With r2SCAN meta-GGA, we obtain for B5La2Ru3 [No. 5] a single-crystal elastic constant C44 of 97.0 GPa, a single-crystal elastic constant C55 of 41.0 GPa, a single-crystal elastic constant C66 of 51.8 GPa, a single-crystal elastic constant C15 of -9.2 GPa, a single-crystal elastic constant C25 of 2.4 GPa and a single-crystal elastic constant C35 of -21.7 GPa.